Simulation summary

At the ωB97X-D3(BJ) level, the gas-phase ligand exchange NbCp(CO)4 + AlH3 → NbH(CO)4 + AlH2Cp shows an entropy of reaction at 298 K and 1 bar of 48.9 J/(mol K) and a vibrational zero-point term in Δ_rH of 0.4 kJ mol⁻¹.

According to ωB97X-D3(BJ), the gas-phase oxidative addition Rh(CH2CHCH2)(CO)2 + N2H4 → Rh(CH2CHCH2)(NH2)2(CO)2 (remark: a species has a lower, rearranged form) has a nitrogen–nitrogen distance for the ruptured bond in the reaction product of 2.92 Å, a Mayer index of the scissile N–N bond after cleavage, in the product of 0.00, a Rh-N distance of the shorter new bond in the product of 2.05 Å, a rhodium–nitrogen Mayer bond order, shorter new bond in the product of 0.87, an equilibrium Rh-N distance of the longer new bond in the product of 2.07 Å and a product-state Mayer bond order of the longer Rh-N bond formed of 0.91.

At the r2SCAN+rVV10 level, XeF₂ on hydroxylated bixbyite In₂O₃(111) with 3.4 bridging OH per nm² (undissociated, 0.56 molecules/nm²) (remark: not checked against measurements; at best metastable, as a reacted form is lower in r2SCAN+rVV10) shows an adsorption energy, defined as E(adsorbate/surface) − E(surface) − E(free adsorbate) of -0.74 eV.

At the r2SCAN+rVV10 on rescaled rev-vdW-DF2 geometries level, hexagonal MoSi₂(10-11), Si termination, with B in a subsurface interstitial site (1.4 × 10¹⁴ B atoms/cm², most stable position in the 2.15–4.3 Å depth range) (remark: the same calculation in rev-vdW-DF2 missed its lab check on pure metals) shows a formation energy of absorbed B from gas-phase BH₃ with 3/2 H₂(g) as by-product (negative means exothermic) of 0.32 eV and an energy relative to the adsorbed state B* of 1.25 eV.

According to HSE06-D3(BJ)//r2SCAN+rVV10, the reaction O-SiH2(NMe2)* + H2O → O-SiH2(OH)* + HNMe2 (co-reactant's ligand exchange; following O-H* + SiH2(NMe2)2 → O-SiH2(NMe2)* + HNMe2; the grafted Si is bonded to one O of the surface) on α-cristobalite SiO2(101) with 4.9 single silanols per nm² (1.63 nm² cell) has a computed E_gap (thin slab, incl. surface states, before reaction) of 6.14 eV, a highest occupied level of the slab relative to the vacuum level before the reaction of -7.10 eV, a lowest unoccupied orbital energy of the unreacted slab on the vacuum scale of -0.96 eV, a computed thin-slab E_g at the TS including surface states of 6.79 eV, a computed thin-slab band gap including surface states after the reaction and removal of any gaseous product of 7.67 eV and a top of the slab's occupied states referenced to vacuum after the step once any gaseous product has left of -8.92 eV.

According to r2SCAN+rVV10, the reaction Ge-Se + HCl → Ge-Cl + H-Se of one molecule with one Ge-Se bond in glassy GeSe₂ (for one representative 2.38 Å Ge–Se bond, attacked Ge coordinated by 4 Se, leaving Se by 2 Ge, Ge–Se–Ge angle 80°) (remark: a learned potential made the glass) has a ZPE correction to the energy of the unreacted molecule next to the bond (relative to the free gas and bare glass) of 0.03 eV and a zero-point contribution to the energy of reaction (referenced to the isolated molecule and pristine glass) of 0.05 eV.

According to HSE06 on r2SCAN geometries, an O atom (bonded to 2 Ga and 1 Zn; to 1 Ga and 2 Zn without the defect; 3.90 Å from the defect) at an O vacancy (charge +2; the missing O was bonded to 1 Ga and 2 Zn; nearest metals Zn at 1.9 Å, Ga at 2.2 Å, Zn at 2.6 Å, Ga at 3.2 Å and Ga at 3.9 Å) in amorphous Ga-Zn oxide (Ga:Zn = 1:2) (remark: such values missed their lab check; a learned potential made the glass; includes a lasting rearrangement of the glass) has a ¹⁷O QCC (C_Q) of 2.78 MHz.

According to optB88-vdW on rev-vdW-DF2 geometries, an ordered monolayer of the phosphonic acid C11H23O3P (R-PO(OH)2 → RPO3H* + ½ H2, R = undec-10-enyl) on bare Rh(111) (remark: this kind of calculation missed its lab check) has a grafting density giving the lowest per-molecule energy (of 3.22, 4.02 and 4.6) of 4.02 molecules/nm².

According to r2SCAN, a free-standing 0.64 nm thick (111) film of TaC (space group Fm-3m) (5 atomic layers, both faces Ta-terminated, 300 K, current along [10-1]) (remark: not checked against measurements) has a G_ball/W (ΔE_F = -0.2 eV) of 8.18 G₀/nm, a G_ball/W (ΔE_F = -0.1 eV) of 7.01 G₀/nm, a G_ball/W (ΔE_F = +0.1 eV) of 5.96 G₀/nm and a G_ball/W (ΔE_F = +0.2 eV) of 5.80 G₀/nm.

At the r2SCAN+rVV10//rev-vdW-DF2 level, the surface reaction RuCl₄* → RuCl₃* + Cl* on the (110) face of CsCl-type RuSi with mixed Ru–Si termination and 16.5 preadsorbed Ru per nm² (slab cell with a surface area of 0.97 nm²) (remark: the same calculation in rev-vdW-DF2 missed its lab check on clean surfaces' barriers; the program warned about an electronic state; may be bound too weakly, as this method favours another spin) shows an apparent activation energy relative to the gas-phase reactant of -7.81 eV and a ΔE_a,app (covered − clean), with gas-phase reference states of -3.55 eV.

According to DD-RSH-CAM, Ba_W in WO₃ (space group P2₁/c) has a Ba–O nearest-neighbour bond length for charge 0 of 2.42 Å, an off-center displacement of Ba (charge state 0) of 0.95 Å, a Ba–O nearest-neighbour bond length for charge -2 of 2.39 Å, an off-center displacement of Ba (charge state -2) of 0.65 Å, a Ba–O nearest-neighbour bond length for charge -4 of 2.35 Å and an off-center displacement of Ba (charge state -4) of 0.49 Å.

According to r2SCAN, Mn substituting for Al at the As core of the full 60° dislocation in AlAs (space group F-43m) (Burgers vector 1/2⟨110⟩, line along ⟨110⟩, glide plane (111), core structure: glide set, with a 5/7 ring and a single period, one defect per 16.1 Å of line) has a nearest-neighbour distance of Mn in the bulk, charge state -1 of 2.51 Å, a q_Löwdin(Mn), bulk, defect charge -1 of 1.09 e and a Hirshfeld-projected atomic moment of manganese in the bulk for defect charge -1 of 4.40 μB.

According to PBE0-D3(BJ)/SMD//B3LYP-D4 with no outer waters, the aqueous conversion of [Ce(SO4)(OH)(H2O)7]⁺ (tricapped trigonal prismatic, singlet, ligand bound by 1 sulfuryl O) to [Ce(SO4)(OH)(H2O)6]⁺ (dodecahedral, singlet, ligand bound by 1 sulfuryl O) (balanced by liquid water; ligand, in any protonation state: sulfate) (remark: not checked against measurements) has a ΔG° at 25 °C of -17.2 kJ mol⁻¹.

According to RPBE-D3//r2SCAN+rVV10, B2H6 adsorbed on bare wurtzite ZnO(10-10) (coverage 0.75 per nm², reacted: 1 of its B on 1 O, 1 of its H on 1 Zn, 1 of its B on 1 Zn, rearranged, and in the adsorbate 1 B-H bond opened) (remark: not checked against measurements; other products may be lower) has a reactive adsorption energy from the gas (negative if exothermic) of -1.72 eV.

According to PBEsol on r2SCAN geometries, scandium impurity atoms dissolved in Nb₄N₃ (space group I4/mmm) (rich limits from the elemental reference phases or the onset of spontaneous vacancy formation, neglecting secondary compound phases) (remark: the same calculation in r2SCAN missed its lab check) has an equilibrium activation energy for diffusion by the Nb vacancy mechanism, relative to its most stable site (Nb-rich limit) of 5.90 eV and a N-rich equilibrium activation enthalpy of diffusion via V_Nb, with its most stable site as the zero of energy of 3.87 eV.

At the B2GP-PLYP-D3(BJ)//ωB97X-D3(BJ) level, the gas-phase dissociative electron attachment e⁻ + Mo(CO)4(py) → Mo(CO)3(py)⁻ + CO (py: pyridine) (remark: not checked against measurements) shows a thermochemical threshold at 0 K of 0.27 eV.

At the ωB97M-V/SMD//B3LYP-D4 level, the hydrolysis of the Si–C bond of Si(OH)₃-CH₃ (a low-k organosilicate cluster model) in aqueous solution (no explicit water beyond the model, etchant concentration 1 mol·L⁻¹, direct mechanism, no adduct formed) (remark: this method missed its lab check; the change with temperature is unreliable) shows a maximum Gibbs energy rise from the reactants or any minimum to a later transition state at 80 °C of 216.7 kJ mol⁻¹, a log₁₀(k_TST/s⁻¹) per bond (pure H₂O, 80 °C) of -19.2, a maximum Gibbs energy rise from the reactants or any minimum to a later transition state at 160 °C of 225.7 kJ mol⁻¹ and a log₁₀(k_TST/s⁻¹) per bond (pure H₂O, 160 °C) of -14.3.

According to rev-vdW-DF2, the band of the bend of CH bonded to two C and Co (the 5th highest in wavenumber of 6 such; 2 modes per cell) at the reacting site after the step CoCp(CO)2 → Co(C5H5)(CO)* + CO* on uncovered (0001) face of ruthenium (1.0 nm² per periodic cell) (remark: such values missed their lab check in r2SCAN+rVV10; the product may have lower forms) has a harmonic freq. (intensity-weighted avg.) of 892 cm⁻¹.

At the DD-PBE0 on HSE06 geometries level, Cd_Zr in m-ZrO₂ (charge -1, spin 1/2, about C1 symmetry, nucleus: Zr with 7 O at 2.10 to 2.17 Å, 2.1 Å from the atom with the most spin) (remark: this charge is never the stable one; the isotropic part is numerically unsure by about 3 MHz; the isotropic part lacks core polarization) shows an isotropic hyperfine parameter a for zirconium-91 of 12.3 MHz.

At the r2SCAN level, a periodically ordered alloy containing 1 Mg_Mo per 16 Mo lattice sites in Mo (space group Im-3m) (neutral Mo₁₅Mg supercell, space group Pm-3m, uniaxial tension along [100], transverse stresses relaxed) shows a true tensile stress at 1% strain of 3.46 GPa, a true tensile stress at 2.5% strain of 8.26 GPa, a true tensile stress at 5% strain of 15.1 GPa, a true tensile stress at 7.5% strain of 20.5 GPa, a true tensile stress at 10% strain of 24.5 GPa and a true tensile stress at 12.5% strain of 26.6 GPa.

At the PBE0-D3(BJ)/SMD//B3LYP-D4 level, the wet-etch step in which HF in water breaks the Zr-O bond of the ZrO₂ cluster model Zr(OH)₃-OZr(OH)₃ (6 additional explicit water molecules, 1 M etchant, pathway in which the metal first binds the incoming group) (remark: this method missed its lab check; includes the metal's uptake of water; the metal may hold too few waters; forms with a further bridge, which can be much lower, were left out) shows a reactant-complex free energy at 25 °C, referenced to the free reactants of -79.5 kJ mol⁻¹, a relative Gibbs energy of TS1 (Zr-F formation, 25 °C, separated reactants taken as zero) of -45.9 kJ mol⁻¹, a ΔG for forming the first intermediate, with the bond unbroken and a new non-water ligand on the metal, from the separate reactants at 25 °C of -102.4 kJ mol⁻¹, a ΔG(TS2, 2 H transfers) vs. separated reactants at 25 °C of -82.7 kJ mol⁻¹, a relative free energy of the bond-intact second intermediate bearing a new non-aqua ligand on the metal (25 °C, sum of isolated reactants set to zero) of -105.0 kJ mol⁻¹ and a TS3 Gibbs energy vs. free reactants (2 H transfers, 25 °C) of -67.8 kJ mol⁻¹.

At the PBEsol level, an ordered alloy with Cu on 1 of 16 W sites in W (space group Im-3m) (neutral W15Cu cell of symmetry Pm-3m, in tension along [100], other stresses relaxed) (remark: not checked against measurements; earlier instabilities weren't tested) shows an ideal tensile strength (ITS, first local maximum in true stress) of 23.3 GPa, an engineering strain at the peak of the tensile stress–strain curve of 12.5 % and a change in ideal tensile strength relative to the pure host of -21.9 %.

At the PBEsol level, randomly placed Ta atoms on Al sites in Al (space group Fm-3m) (12.0 per 100 lattice sites) shows a calculated density of 4.67 g/cm3 and a relative volume difference from the pristine crystal with the same number of sites (uncertain by 0.5 percentage points or more) of -0.2 %.

At the r2SCAN+rVV10 level, the reaction Al-O + HCl → Al-Cl + H-O of one molecule with one Al-O bond in amorphous Zr2Al2O7 (at one 1.83 Å bond picked as typical, with the attacked Al bonded to 4 O, and the leaving O to 3 Al and 1 Zr at angles of 92°, 101° and 110° to the bond) (remark: this method missed its lab check on reaction energies; a learned potential made the glass; other bonds change too; the search is unsure in glasses with a metal; the molecule falls apart with no barrier; the attacked bond doesn't fully break; includes a lasting rearrangement of the glass) shows an energy of reaction from the separated gas molecule and glass, negative when energetically favored of 1.85 eV.

According to HSE06, substitutional P on the Si site with added H near the SiO₂/4H-SiC{0001} interface (distance from interface 1 3.2 Å, within 4H-SiC, (0001) Si-face in contact with SiO₂) (remark: one site in one model; the passivant doesn't stay bonded at the defect; not checked against measurements) has a binding energy (positive if bound) relative to interstitial H 7.0 Å into the 4H-SiC, Fermi level at the VBM of 4H-SiC of -0.31 eV.

According to HISS, a near-interface Ge vacancy in SiO₂/Si₀.₇₅Ge₀.₂₅(001) (Si₀.₇₅Ge₀.₂₅ pseudomorphic to Si) (6.1 Å into Si₀.₇₅Ge₀.₂₅ from interface 2, local environment 1 Ge + 3 Si) (remark: one site in one model; shallow levels aren't counted; a nearby site is lower; a lower state of another sort isn't counted) has a stable charge state at the VBM of Si₀.₇₅Ge₀.₂₅ of 1 e and a stable charge q at the Si₀.₇₅Ge₀.₂₅ conduction-band edge Fermi level position of -2 e.

According to r2SCAN+rVV10, tetragonal (P42/nmc) HfO₂:Y,F with Y at a cation-site fraction of 3.12% and F at an anion-site fraction of 1.56% (fully relaxed Hf₃₁YO₆₃F supercell, one special quasi-random structure) (remark: this method missed its lab check; linear only in small fields; functionals disagree widely) has a mean static k value at fixed strain of 134.0, a lowest principal static dielectric constant at constant strain of 17.4, a second-largest principal static permittivity at constant strain of 116.0 and a greatest principal value of the static relative permittivity tensor at zero strain change of 268.6.

At the r2SCAN+rVV10 on r2SCAN geometries level, one impact of a neutral 50 eV Ar atom on clean Si₀.₅Ge₀.₅(100) with the p(2×2) buckled-dimer reconstruction (perpendicular impact, aimed 0.80 Å laterally from a surface Ge at the very top and 1.81 Å from a deeper Ge 1.5 Å beneath the top, 0 K slab, at the instant of greatest force on the projectile) (remark: not checked against measurements; one trajectory, not a mean) shows a potential energy U, with U = 0 for the slab at rest and the projectile infinitely far away of 21.55 eV.

At the r2SCAN on HSE06 geometries level, the Y_Al-V_N associate in AlN (charge -1, spin 1, about Cs symmetry, nucleus: N with 4 Al at 1.87 to 1.94 Å, 3.56 Å from the atom with the most spin, mean of 2 alike) (remark: the ground state is unsure; in a test radical the isotropic part was over 25% off the all-electron value) shows an a_iso(¹⁴N) of 14.8 MHz and a ¹⁴N anisotropic hyperfine constant b (A∥ = a + 2b) of 1.35 MHz.

At the ωB97M-V//ωB97X-D3(BJ) level, the Ta(CH₃O)₄(HCHO) + NH₃ abstraction channel of the gas-phase Ta(CH₃O)₅ + NH₂ reaction (remark: this method missed its lab check on activation energies) shows an enthalpy barrier at 298 K with respect to the free reactants on the doublet potential energy surface of -28.7 kJ mol⁻¹.

According to r2SCAN, an O vacancy with added H and NH2 near the interface of SiO2 on Si(001) (model 2) (0.8 Å into the Si from interface 1) (remark: one site in one model; a lower structure may be missing; not checked against measurements) has a passivation reaction energy (negative if exothermic) exchanging atoms with H₂ molecules and N₂ molecules at a Fermi level at mid-gap of Si of -0.86 eV and a passivation reaction energy (negative if exothermic) from NH3 (Fermi level at mid-gap of Si) of 0.13 eV.

According to ωB97M-V/SMD//B3LYP-D4, Si–N bond cleavage by H₃PO₄ at Si(NH₂)₂-NH in the Si(NH₂)₂NH(SiH₂NH)₃ ring (silicon nitride cluster model) in aqueous solution (3 additional explicit H₂O, etchant at 1 mol L⁻¹, associative reaction path) (remark: this method missed its lab check) has a relative electronic energy of the pre-reactive complex (separated reactants set to zero) of -94.4 kJ mol⁻¹, an electronic energy of the first transition state (Si-O bond formation) relative to the separated reactants of -61.2 kJ mol⁻¹, a relative electronic energy of the first intermediate (adduct, separated reactants = 0) of -113.9 kJ mol⁻¹, an E_el(TS2, H transfer) − E_el(separated reactants) of -107.5 kJ mol⁻¹, a ΔE_el(separated reactants → adduct IM2) of -134.2 kJ mol⁻¹ and an electronic energy of the silicon–nitrogen bond cleavage transition state (TS3) referenced to the infinitely separated reactants of -104.6 kJ mol⁻¹.